Calculated properties

Compound & Space group & Case & Theory & Surface formation energy [J m⁻²] \\
\hline
Pd₁₃Te₂ & C2/m & (201̄) face & r2SCAN & 1.2 \\